Task: estimate the r2SCAN meta-GGA result for Mo2AmTlO8 (space group P4/nnc).
Answer: computed direct band gap 0.57 eV and computed band gap including spin-orbit coupling 0.16 eV

Task: estimate the r2SCAN meta-GGA result for Zr5Fe4Ag (space group P4/mmm).
Answer: V/N 17.1 Å³/atom

Q: What does r2SCAN meta-GGA give for Ti4K2O9 (space group C2/m)?
A: The effective electron mass in the b direction is 0.95 m0.

Q: What does r2SCAN meta-GGA give for AlCu5 (space group P-62m)?
A: The volume-normalised absorption cross-section of a small spherical particle in water over 400–700 nm is 24 μm²/μm³ and the volume-normalised absorption cross-section of a small spherical particle in water over 700–1350 nm is 2.4 μm²/μm³.

Task: estimate the r2SCAN meta-GGA result for Al6Ga2Ca (space group P4/mmm).
Answer: Bader volume averaged over Ca sites 14.2 Å³, Bader volume averaged over Ga sites 27.8 Å³ and Bader volume averaged over Al sites 15.4 Å³

Task: estimate the r2SCAN meta-GGA result for YGa (space group Cmcm).
Answer: Curie point 76 K, mean-field ordering temperature 85 K, Weiss temperature 85 K and spin-wave bandwidth 224 meV

Q: What does r2SCAN meta-GGA give for Be2PtZr2 (space group P4/mbm)?
A: The plasma frequency ω_p is 3.48 eV, the RMS Fermi velocity is 3.34 ×10⁵ m/s, the ρ_0 × λ is 15.6 ×10⁻¹⁶ Ω m², the min. plasma freq. is 2.01 eV, the ω_p,max is 5.31 eV and the resistivity–mean free path product along the best axis is 7.24 ×10⁻¹⁶ Ω m².

Task: estimate the r2SCAN meta-GGA result for TiSnO4 (space group I-4m2).
Answer: C11 331 GPa, C12 113 GPa, C13 145 GPa, C33 228 GPa, C44 34.9 GPa and C66 48.4 GPa

Task: estimate the r²SCAN+rVV10 result for Cs2GeO2S (space group C2/m).
Answer: occupation n_2p per O atom 5.1, centroid of the occupied O 2p PDOS (E_VBM = 0) -2.05 eV, occupation n_3p per S atom 5.0 and centroid of the occupied S 3p PDOS (E_VBM = 0) -0.83 eV

Q: What does r²SCAN+U give for NaPuMoO8Se (space group I-4)?
A: The V/N is 13.2 Å³/atom.

Task: estimate the r2SCAN meta-GGA result for RhNbTaTi (space group F-43m).
Answer: NN Ta–Nb separation 2.76 Å, NN Ti–Nb separation 2.76 Å and NN Ti–Rh separation 2.76 Å

Task: estimate the HSE06 hybrid DFT result for PtK2SeS (space group Imm2).
Answer: computed band gap 2.21 eV